{"formula": "hexagonal RbAlPH(11-20)", "sg": "P6_3mc, No. 186", "case": "7.9 Å thick", "xc": "hybrid DFT (HSE06)", "computed minimum vertical band gap [eV]": 2.571}
{"formula": "cubic ZrN", "case": "Ce_Zr, 1/16 substitution", "xc": "BEEF-vdW", "remark": "doubtful: it includes the strain energy of another functional's geometry", "substitution energy E_sub [eV]": 0.72}
{"formula": "tetragonal Sr-Pd-Ni-Sn compound Sr2PdNi3Sn4", "sg": "P-4m2, No. 115", "case": "Ni_Sn^{×} (site 3 of 3), 30-atom supercell, referenced to the pure elements", "xc": "PET-OMat-S (machine-learned potential)", "defect formation energy [eV]": 1.66}
{"formula": "Sn3S5Se", "case": "P substituting for S (site 2 of 2) in a sheet, 1 in 20", "xc": "HISS", "remark": "doubtful", "valence band maximum below the vacuum level [eV]": 7.08}
{"formula": "orthorhombic Zr-Ta-Ga compound ZrTa3Ga2(110)", "sg": "Fmm2, No. 42", "case": "8.9 Å thick", "xc": "AM05", "workfunction [eV]": 3.75}
{"formula": "orthorhombic B4P3N", "sg": "Imm2, No. 44", "xc": "hybrid DFT (HSE06)", "remark": "doubtful: it includes the strain energy of another functional's geometry", "E_f [eV/atom]": -0.19}
{"formula": "Sr2PtIn6", "sg": "P-3m1", "case": "(10-10) surface, 11.2 Å film", "xc": "DFT (r2SCAN)", "surface formation energy [J/m2]": 0.51}
{"formula": "monoclinic In2Ga5PAs6", "sg": "Cm, No. 8", "case": "Si_As (site 1 of 6), 1/18 substitution", "xc": "DFT (LDA)", "remark": "doubtful: it includes the strain energy of another functional's geometry", "substitution energy E_sub [eV]": 1.16}
{"formula": "tetragonal Co-Pd-Ni compound CoPdNi2(110)", "sg": "P4/mmm, No. 123", "case": "5.4 Å thick", "xc": "DFT-PBEsol", "DOS within ~0.2 eV of EF [states/eV per atom]": 1.425, "spin polarization near the Fermi level [%]": -75.41, "maximum site-projected spin moment [μ_B]": 1.944}
{"formula": "francium lithium arsenide FrLi2As", "case": "thin film exposing the (010) face, ≈14-Å-thick layer with the outermost Li substituted by In, indices in the ordered crystal's lattice basis", "xc": "hybrid DFT (HSE06)", "valence band maximum below the vacuum level [eV]": 4.06}
{"formula": "tetragonal strontium iron phosphide SrFe2P2(101)", "sg": "I4/mmm, No. 139", "case": "7.1 Å thick", "xc": "DFT-PBEsol", "average nearest-neighbor distance ⟨dNN⟩ [Å]": 2.352, "separation of the film's two opposite outermost atomic planes [Å]": 6.078, "minimum interatomic distance [Å]": 2.146}
{"formula": "hexagonal Be-Ru compound Be2Ru", "sg": "P6_3/mmc, No. 194", "case": "Ru_Be^{×} (site 1 of 2), in the beryllium-rich limit, using a cell of 36 atoms", "xc": "DFT (LDA)", "remark": "doubtful: it includes the strain energy of another functional's geometry", "defect formation energy [eV]": 2.59}